{"compound": "NaZnN", "space_group": "I4/mmm", "method": "r²SCAN", "energy above competing phases [meV/atom]": -17}
{"compound": "ScBeB", "space_group": "P-62m", "method": "PBE", "bulk modulus [GPa]": 136}
{"compound": "Rb7Ni2F11", "space_group": "I4/mmm", "method": "r2SCAN+U", "energy of formation [eV per atom]": -2.8}
{"compound": "LaLuO3", "space_group": "C2/m", "method": "HSE06", "net moment [μB per atom]": 0.0}
{"compound": "Rb3Sb7", "space_group": "P63", "method": "r²SCAN", "volume [Å³ per atom]": 48}
{"compound": "KCuPtSe3", "space_group": "Cmcm", "method": "PBE", "calculated band gap [eV]": 0.0}
{"compound": "BeSiS3", "space_group": "C2221", "method": "r²SCAN", "density [g/cm³]": 2.43, "cohesive energy [eV/atom]": 4.36}
{"compound": "PoSeS", "space_group": "P3m1", "system": "gap: HSE06, wavelength: 589, thickness: 500", "method": "r2SCAN+rVV10", "calculated Kane energy of the transition across the least direct gap [eV]": 0.68}
{"compound": "GdO2H", "space_group": "Pmn21", "method": "the learned potential PET-OMATPES, at its own relaxed structure and not DFT's", "volume in a learned potential, at its own relaxed structure [Å³ per atom]": 12.07, "formation energy in a learned potential, at its own relaxed structures [eV per atom]": -2.730, "energy above rivals in a learned potential, at its own relaxed structures [meV per atom]": 52}
{"compound": "Cu2HgSe2", "space_group": "P21/c", "method": "r²SCAN", "volume [Å³ per atom]": 22}
{"compound": "CsCoO2", "space_group": "C2/c", "method": "r2SCAN+U+rVV10", "calculated band gap [eV]": 1.8}
{"compound": "LaMgPtSn", "space_group": "F-43m", "method": "PBE", "volume [Å³ per atom]": 23}